HSE06 on r2SCAN geometries gives Sb interstitial in a-La$_2$O$_3$ (q = +5, E$_F$ = E$_g$/2 above the VBM, average of the lowest-energy sites of all cells) (remark: not checked against measurements; a learned potential made the glass; charge or spin leaves the guest in some cells; an electronic state is unsure; the glass settled further in some cells; this method may prefer other sites) a solution energy (atomic Sb reference) of -1.18 eV.
HSE06 on r2SCAN+rVV10 geometries predicts that 2H-MoS2 (P63/mmc) with Te on 2.08% of the S sites (7.7×10²⁰ cm⁻³) (bulk layered crystal, periodic array of neutral dopants, at the undoped r2SCAN+rVV10 lattice, no spin-orbit coupling) (remark: not checked against measurements) has a conduction band velocity renormalization v/v$_{undoped}$ at the nominal Fermi level for one electron per dopant (corrected for Brillouin-zone folding) of 1.04, an unfolded conduction-band spectral weight at the Fermi level expected for one electron per dopant of 86 %, a Te character of the CB (at E$_F$ for 1 e⁻ per dopant) of 1.1 % and a CB weight on replaced host atom (undoped, at E$_F$ for n = N$_{dopant}$) of 0.6 %.
r2SCAN+rVV10 gives the band of the symmetric In-C stretch of CH3 bonded to In (one mode per cell) at the reacting site after the step InMe3 → InMe2* + Me* on uncovered (0001) face of ruthenium (slab model with a cell area of 1.0 nm²) (remark: the product may have lower forms) an avg. bond length (stretching bonds) of 2.190 Å and an axial component of the bond's Cartesian interatomic force constant of 7.4 eV/Å².
rev-vdW-DF2 predicts that the band of the bend of OH bonded to two Hf (the 4th highest in wavenumber of 4 such; one mode per cell) at the reacting site before the step O-H* + O-MoO2Cl* → (O)2MoO2* + HCl (earlier: MoO2Cl2 binds at O-H and loses Cl as HCl) on hydroxylated monoclinic HfO$_2$($\bar{1}$11) with terminal and bridging OH densities of 2.3 and 2.3 nm⁻² respectively (slab model with a cell area of 1.3 nm²) (remark: such values missed their lab check in r2SCAN+rVV10; other bonds also changed, which the equation doesn't show; less sure, as it couples to atoms that were held) has an ω$_{harm}$ of 596 cm^-1.
r2SCAN+rVV10 gives the band of the bend of OH bonded to Si (mixed with the Si-O stretch of OH bonded to Si; motion of the slab's own bonds; the lower in wavenumber of 2 such; one mode per cell) at the reacting site before the step O-SiMe3* + BCl3 → O-BCl2* + SiMe3Cl (earlier: SiMe3(NMe2) binds at O-H and loses NMe2 as HNMe2) on alpha-cristobalite SiO$_2$ (101) surface carrying 4.9 × 10¹⁴ single silanols/cm² (slab model with a cell area of 1.6 nm²) a band composition (share of the assigned motion) of 39 %.
r2SCAN-D4//ωB97X-D3(BJ) predicts that the gas-phase ligand exchange Ir(cod)Cp + Al(CH3)3 → Ir(CH3)(cod) + Al(CH3)2Cp (cod: 1,5-cyclooctadiene) (remark: not checked against measurements; the saddle lies below the separated products; part of the path wasn't followed, so the barrier may be higher) has a 298 K activation enthalpy for the singlet channel measured from the separated-reactant asymptote of 20.5 kJ mol⁻¹.
LAK on r2SCAN geometries gives a Ga atom (bonded to 5 O; 2.59 Å from the defect) at interstitial H (charge -1; as a hydroxyl; nearest metals Ga at 2.5 Å, Ga at 2.6 Å, Ga at 2.6 Å, In at 2.8 Å and In at 2.8 Å) in a-InGaZnO (In:Ga:Zn = 3:2:1) (remark: such values missed their lab check; a learned potential made the glass; it may ionize in a larger cell; metals trap two of the electrons, and in HSE06 such forms are almost never as stable as charge +1; includes a lasting rearrangement of the glass) a NQCC C_Q for Ga-71 of 21.4 MHz.
TASK gives C on Si's site near the interface of SiO2 on 4H-SiC(11-20) (2.1 Å into the amorphous SiO2 from interface 2, at a site bonded to 4 O) (remark: one site in one model; shallow levels aren't counted; includes a wider rearrangement of the stack; its rebonding leaves an atom further out short of a bond; involves a charge that breaks a bond of the interface's own; its depth differs with its charge) a favoured charge state with the Fermi energy at the 4H-SiC VBM of 2 e and a stable charge state at the CBM of 4H-SiC of -2 e.